Computed values

Y₂CoPt₃Si₄ (P4̄m2)
functional: HSE12s
net magnetic moment μ: 0.19 Bohr magnetons per atom

Cs₃NbO₄ (Imm2)
functional: HSE06+BSE
binding energy E_bind of the lowest momentum-direct exciton: 0.796 eV
n_BSE(589 nm): 1.814

MgHg₂Hf₃Ti₃Ag₃ (Cmm2), +1% uniaxial strain along [010]
functional: r2SCAN meta-GGA
longest Mg–X distance (X = first-shell neighbor): 3.115 Å
average lateral strain: -0.381 %

SrPdAs₂O₆ (R3m)
functional: DFT-LDA
remark: doubtful
hole eff. mass (directional harmonic avg.): 4.849 m_0

AgHgPS2O2 (C2)
functional: HSE06 hybrid DFT
m_e*: 0.35 m_0

CoPO (P2₁3)
functional: DFT (PBEsol)
ε_s: 22.4

Ta4RhIn (I422)
functional: HSE12s
density of states within about 0.2 eV of the Fermi energy: 0.756 states/eV per atom

Ge2H7N3O2 (P-1)
functional: HSE06+D3(BJ)
enthalpy of formation: -0.10 eV atom⁻¹

CoAgRu₆ (P2/m)
functional: MACE-MPA-0 (machine-learned potential)
enthalpy of formation: 0.28 eV atom⁻¹

PtAs (P63/mmc)
functional: DFT (PBEsol)
enthalpy of formation: -0.26 eV atom⁻¹

In₂Ga₂GeO₈ (C2/m), -1% biaxial strain in the (001) plane
functional: PBEsol+D3
m_e*: 0.23 m_0

alpha-CF₄
functional: evGW0@r2SCAN
computed smallest valence-to-conduction band gap at the same k-point: 15.24 eV